{"formula": "substrate-free HfO2 film 8 cation layers thick, cut parallel to the (-101) plane of the monoclinic P21/c crystal", "case": "with 1 × (O added as a peroxide) on each face per 35 Å² cell", "xc": "r²SCAN+rVV10", "remark": "not checked against measurements; the k-mesh can miss a band edge", "EA (bulk band edge, mean of both faces) [eV]": 3.81}
{"formula": "slab model of the orthorhombic Pca21 ZrO2 (001) surface (free-standing, 6 cation layers)", "case": "polar axis c, at +3% biaxial strain, with 1 × (OH⁻ added on the positive face and H⁺ added on the negative face) per 28 Å² cell", "xc": "one-shot HSE06 on r²SCAN+rVV10 orbitals and geometries", "remark": "not checked against measurements; sensitive to the arrangement of H; the k-mesh can miss a band edge", "EA (bulk band edge, positive polar face) [eV]": 1.92, "electron affinity of the P− face measured from the bulk E_C [eV]": 1.43}